Calculated properties

Formula & Method & Remark & Thermochemical threshold at 0 K [eV] \\
\hline
gas-phase dipolar dissociation e⁻ + GaCl2(OH2) → GaCl2⁻ + H2O⁺ + e⁻ & r2SCAN-D4//ωB97X-D3(BJ) & not checked against measurements & 10.05 \\